Computed values

## C₂S₃Sc₆Se (C2/m)
r2SCAN meta-GGA results
electric field gradient Vzz at C: -0.42 ×10²¹ V/m²
asymmetry parameter η of the C EFG tensor: 0.30
electric field gradient Vzz at Se: 4.23 ×10²¹ V/m²
asymmetry parameter η of the Se EFG tensor: 0.33

## AlNi₂Pt₆ (C2/m)
r2SCAN meta-GGA results
μ_Ni: 0.99 μB

## YHf2Ir2 (I4/mmm)
r2SCAN meta-GGA results
heat of formation: -0.9 eV atom⁻¹

## O₂W (Fm3̄m)
r2SCAN+U results
first-order pressure coefficient of the electronic gap: -9.6 meV/GPa
computed band gap volume deformation potential: 2.93 eV
computed aV (lowest direct gap): -3.61 eV
d ln M/d ln V: 0.11
bulk modulus (K): 306 GPa

## AlGaMgZr (Pmmm)
r2SCAN meta-GGA results
real relative permittivity (n² − k²) at 633 nm: 7.4
absorptive part ε2 of the complex permittivity for 633 nm light: 20

## Cs3BaCa2Cl9 (P-3m1)
r2SCAN+rVV10 results
mean atomic volume: 34 Å3/atom

## Ge₃Ir₂Ni (R3̄c)
r2SCAN meta-GGA results
interband ε2 at 0.5 eV: 58
interband ε2 at 0.75 eV: 27
interband ε2 at 1 eV: 19
interband ε2 at 1.25 eV: 28
interband ε2 at 1.5 eV: 29
interband ε2 at 2 eV: 16

## Cl₆CrNaZn (P3̄1c)
r2SCAN+U results
E(VB) − E(VB−1) in the spin channel of the valence-band maximum: 0.00 eV

## O₉Pb₃Ti₂Zr (Cm)
r2SCAN meta-GGA results
titanium 3d occupation number per atom: 2.0
occupied Ti 3d band center relative to the valence band maximum: -3.46 eV
oxygen 2p occupation number per atom: 4.9
occupied O 2p band center relative to the valence band maximum: -2.65 eV

## Rb6Sn3Cl14 (P3)
r2SCAN+rVV10 results
computed Eg (direct): 1.87 eV
computed band gap including spin-orbit coupling: 1.84 eV

## CrNi12Sb3 (P4/mmm)
r2SCAN meta-GGA results
electric field gradient Vzz at Cr: 0.95 ×10²¹ V/m²
asymmetry parameter η of the Cr EFG tensor: 0.00
Cr quadrupolar coupling constant CQ (absolute value): 3.45 MHz
Cr NQR frequency ν_NQR (highest line): 1.73 MHz

## N₂PtTi₄ (Cmcm)
r2SCAN meta-GGA results
electric field gradient Vzz at N: 0.16 ×10²¹ V/m²
asymmetry parameter η of the N EFG tensor: 0.94
N quadrupolar coupling constant CQ (absolute value): 0.080 MHz
N NQR frequency ν_NQR (highest line): 0.078 MHz

## Au₂BaCaMg (I4̄m2)
r2SCAN meta-GGA results
closest Au–Au contact distance: 2.90 Å
nearest-neighbour bond length d(Ca–Au): 2.95 Å
nearest-neighbour bond length d(Mg–Au): 2.95 Å
nearest-neighbour bond length d(Ba–Au): 3.58 Å

## As₂Mg₂O₅ (P1̄)
r2SCAN meta-GGA results
arsenic 4s occupation number per atom: 1.3
occupied As 4s band center relative to the valence band maximum: -7.11 eV
arsenic 4p occupation number per atom: 1.7
occupied As 4p band center relative to the valence band maximum: -4.13 eV
oxygen 2p occupation number per atom: 5.2
occupied O 2p band center relative to the valence band maximum: -3.48 eV

## RhSn₂Y (Cmcm)
r2SCAN meta-GGA results
ρλ along the worst axis: 23.0 ×10⁻¹⁶ Ω m²

## FeNi₃ (Cmmm)
r2SCAN meta-GGA results
μ_Fe: 3.05 μB
measured: FeNi3 (phase not stated): ordered moment = 2.97 μB (for Fe, ordered alloy, order about 0.9 assumed, neutron diffraction)